First-principles data

* GaAs, Ga vacancy (V_Ga), charge -2, spin 1/2, about C3v symmetry, nucleus: As with 4 Ga at 2.45 to 2.48 Å, 4.03 Å from the atom with the most spin, mean of 3 alike: DD-PBE0 on HSE06 geometries (remark: sensitive to the k-mesh) quadrupole coupling constant e²qQ/h of ⁷⁵As 7.97 MHz, Voronoi spin population of the atom 0.043 electrons